Crystal & Space group & Method & Mean Bader basin volume (La) [Å³] & Mean Bader basin volume (S) [Å³] \\
\hline
La3S5 & P63/mcm & DFT-r2SCAN & 20.1 & 26.3 \\